First-principles data

An In atom (bonded to 5 O; 3.30 Å from the defect) at interstitial H (charge +1; as a hydroxyl; nearest metals Ga at 2.5 Å, Zn at 2.7 Å, Zn at 2.7 Å, In at 2.8 Å and Zn at 2.8 Å) in amorphous InGaZnO4 (cooled at 3 K/ps) was studied in r²SCAN (remark: such values missed their lab check, which had only other elements; a learned potential made the glass), where its nuclear quadrupole interaction constant C_Q(¹¹⁵In) equals 139 MHz and its EFG asymmetry parameter η equals 0.87.